Calculations on WMo (space group Cmme) (-1% biaxial strain in the (010) plane) with PBE (remark: without LO-TO splitting) yield a highest phonon wavenumber at q = 0 (without LO–TO splitting) of 255 cm^-1.

Calculations on Ti₂AlCu (space group P4/mmm) (with the lattice vectors of Ti₂CoCu) with LDA yield an average DOS within approximately ±0.2 eV of the Fermi level of 0.919 states/eV per atom and a mean magnitude of the group velocity on the Fermi surface of 2.039 10⁵ m/s.

With MACE-MPA-0 (machine-learned potential), we obtain for Zn₂SnGeO₆ (space group R3) (+2.25% biaxial strain parallel to (0001)) an energy relative to the unstrained structure of 12.22 meV/atom and a mean biaxial stress (tension positive) of 7.623 GPa.

Calculations on B1 yttrium bismuthide with LAK yield an atomic volume of 33.0 A^3/atom.

With PBEsol+D3, we obtain for MgCdGa₄O₈ (space group F4̄3m) an electron band mass of 0.22 m₀.

Calculations on BeZnO₂ (space group P3m1) (+1.5% equibiaxial strain in (0001), other strain components zero) with PBEsol yield a direction-averaged optical dielectric constant of 3.918, a directionally averaged long-wavelength refractive index of 1.979 and a birefringence Δn (ne − no) of 0.045.

Calculations on Ta₂NbSi₆ (space group C222) with rSCAN yield an atomic volume of 14.5 A^3/atom.

With PBE+D3(BJ), we obtain for WMo₃S₆Se₂ (space group P6̄m2) (uniaxially strained by +0.75% along [112̄0]) a hole conductivity effective mass (directional harmonic mean) of 0.762 m₀, an energy relative to the unstrained structure of 0.590 meV/atom and a uniaxial stress (+ tensile, − compressive) of 1.562 GPa.

With PBEsol, we obtain for Cu₂CoMnO₄ (space group I4̄m2) (-0.5% biaxial strain parallel to (001)) a lattice parameter along the a axis of 4.038 angstrom, a unit-cell edge length c of 9.160 angstrom, a ρ of 6.781 g/cm³, a ⟨dNN⟩ of 1.978 angstrom, a shortest Co–neighbor distance in the first coordination shell of 1.934 angstrom and a first-shell Co bond distance (max.) of 2.043 angstrom.

Calculations on CoNiSi (space group F4̄3m) (with the lattice vectors of PtNiSi) with r2SCAN yield an average DOS within approximately ±0.2 eV of the Fermi level of 1.093 states/eV per atom, a mean magnitude of the group velocity on the Fermi surface of 3.003 10⁵ m/s, a spin polarization near the Fermi level of -61.12 % and a max. atomic spin moment ms of 1.911 Bohr magnetons.

Calculations on MoSi₂C₃ (space group Imm2) with rSCAN (remark: doubtful: it includes the strain energy of another functional's geometry) yield a heat of formation of 0.17 eV per atom.

Calculations on Ta3WMo4N4 (space group P4mm) (-1.5% biaxial strain in the (001) plane) with PBEsol yield a lattice parameter along the a axis of 3.012 angstrom, a unit-cell edge length c of 15.70 angstrom, a ρ of 13.60 g/cm³, a ⟨dNN⟩ of 2.154 angstrom, a shortest W–neighbor distance in the first coordination shell of 2.153 angstrom and a first-shell W bond distance (max.) of 2.219 angstrom.

With GW (G0W0@PBEsol), we obtain for Sc2Se2Te (space group R3m) (-1% biaxial strain in the (0001) plane) a calculated direct gap Eg,dir of 1.696 eV.

Calculations on an ultrathin sheet of BiSb₃S₆ with optB88-vdW yield a heat of formation of -0.33 eV per atom.

Calculations on Al₂PAs (space group R3m) (+3% biaxial strain parallel to (0001)) with GFN1-xTB (tight binding) yield an atomic volume of 22.4 A^3/atom.

With PBEsol, we obtain for anhydrite (calcium sulphate) (-3% biaxial strain parallel to (010)) a lowest zone-center optical phonon frequency (negative if imaginary) of 46.22 cm^-1, a direction-averaged optical dielectric constant of 2.803 and a directionally averaged long-wavelength refractive index of 1.674. Measurements on unstrained CaSO4 (Cmcm) find a refractive index of 1.57 (anhydrous). Measurements on unstrained CaSO4 (anhydrite, Cmcm) find an electronic permittivity of 2.5 (polycrystal, optical frequencies).